Simulation summary

PBEsol on rescaled r2SCAN geometries run on NiSi (nickel monosilicide) (Pnma), isolated 1.28 nm thick (100) slab, 20 atomic layers thick, terminated on each side by Si 0.87 Å above the next Ni plane before relaxation, ordered top-side F adsorption at 5.4×10¹⁴ atoms/cm² (remark: not checked against measurements) finished: [E(slab + n F) − E(slab) − (n/2) E(F2)]/n without ZPE = -4.19 eV
DFT (r2SCAN) run on CuAl2 (I4/mcm), free-standing 1.12 nm thick (101) film, 18 atomic layers, both faces Al-terminated and cut 0.34 Å above the next Cu layer, with 4.3 F atoms/nm² adsorbed in an ordered layer on the top face (remark: not checked against measurements; for the clean film: partly reconstructed from the ideal cut) finished: [E(slab + n F) − E(slab) − (n/2) E(F2)]/n without ZPE = -4.46 eV